Computed values

r²SCAN gives lithium metatantalate in R3c, rhombohedral (LiNbO₃-type crystal, [21̄1̄0] tensile test, cell otherwise free to relax) a volume change (at 1% tensile strain) of 0.6 %, a volume change (at 2.5% tensile strain) of 1.6 %, a volume change (at 5% tensile strain) of 3.4 %, a volume change (at 7.5% tensile strain) of 5.4 %, a volume change (at 8.1% tensile strain) of 6.1 % and a volume change (at 8.8% tensile strain) of 6.8 %.
r²SCAN predicts that an ordered alloy with Te substituting for 1 of 16 Si atoms in elemental silicon in Fd3̄m, cubic (Si₁₅Te (F4̄3m), uncharged cell, pure shear stress on (111) along [112̄], other stresses zero) has a volume change (at 38.5% shear strain) of -5.1 %, a volume change (at 42% shear strain) of -6.1 % and a volume change (at 45.5% shear strain) of -7.2 %.
r²SCAN gives ruthenium monosilicide in Pm3̄m, cubic (under uniaxial tension along [110], all other stress components relaxed) (remark: past the first instability in r2SCAN) a volume change (at 22.5% tensile strain) of 13.4 %, a volume change (at 25% tensile strain) of 15.2 %, a volume change (at 27.5% tensile strain) of 17.1 % and a volume change (at 30% tensile strain) of 19.0 %.
r²SCAN predicts that moly disilicide in I4/mmm, tetragonal (C11b, triaxial tension, σ_1 = σ_2 = σ_3) has a volume change (at 12% mean linear strain) of 40.5 % and a volume change (at 14% mean linear strain) of 48.1 %.
r²SCAN gives W in Im-3m (in compression along [110], other stresses relaxed) a volume change (at 0.8% compressive strain) of -0.3 %, a volume change (at 2% compressive strain) of -0.8 %, a volume change (at 4% compressive strain) of -1.5 %, a volume change (at 6% compressive strain) of -2.1 %, a volume change (at 8% compressive strain) of -2.5 % and a volume change (at 10% compressive strain) of -2.6 %.
r²SCAN gives gallium monoarsenide in F4̄3m, cubic (under [100] uniaxial compressive stress) a volume change (at 24% compressive strain) of -7.9 %, a volume change (at 26% compressive strain) of -8.8 % and a volume change (at 28% compressive strain) of -9.6 %.
r²SCAN predicts that GaN in P63mc (wurtzite structure, in shear on (0001) along [1-100], other stresses relaxed) has a volume change (at 21% shear strain) of -1.0 %, a volume change (at 24.5% shear strain) of -1.4 %, a volume change (at 28% shear strain) of -1.9 %, a volume change (at 31.5% shear strain) of -2.5 %, a volume change (at 33.3% shear strain) of -2.7 % and a volume change (at 35% shear strain) of -3.0 %.
r²SCAN predicts that elemental tantalum in Im3̄m, cubic (strained along the (110) plane normal, no lateral cell relaxation) (remark: past the first instability in r2SCAN) has a volume change (at 9% tensile strain) of 9.0 %, a volume change (at 12% tensile strain) of 12.0 %, a volume change (at 15% tensile strain) of 15.0 %, a volume change (at 18% tensile strain) of 18.0 %, a volume change (at 21% tensile strain) of 21.0 % and a volume change (at 24% tensile strain) of 24.0 %.